Cd2SSe [Cm]
functional: RPBE
harmonic mean of the directional hole effective masses: 0.286 m_0

Hf$_{3}$O$_{8}$Sn [#10], P = 3 GPa
functional: DFT-PBE
harmonic mean of the directional hole effective masses: 1.826 m_0